Within MACE-MPA-0 (machine-learned potential), PbCd₅S₂Se₄ (Cm, no. 8) (ε = +1.5% along [010], all other strain components zero) is found to have a strain energy Es of 1.108 meV per atom and an axial stress under uniaxial loading (tensile positive) of 0.778 GPa.